Simulation summary

| formula | symmetry | method | electronic DOS in a window of about ±0.2 eV centered on the Fermi energy [states/eV per atom] |
|---|---|---|---|
| Ti<sub>4</sub>IrAu | P4/mmm | BLYP | 0.523 |